DFT-PBE gives a neutral molybdenum antisite on the tungsten site in WMo3 in R-3m (32-atom simulation cell) a density of states within about 0.4 eV of the Fermi energy of 0.602 states/eV per atom.
DFT-PBE gives Heusler LiAg2In a density of states within about 0.4 eV of the Fermi energy of 0.291 states/eV per atom.
DFT-PBEsol gives a neutral vacancy on the barium sublattice in BaFe2Se3 in Cmcm (24-atom simulation cell) a density of states within about 0.4 eV of the Fermi energy of 0.694 states/eV per atom.
DFT-PBEsol predicts that a neutral vacancy on the nitrogen sublattice (next to 3 Mo and 3 V) in VMo3N4 in P-3m1 (32-atom simulation cell) has a density of states within about 0.4 eV of the Fermi energy of 0.475 states/eV per atom.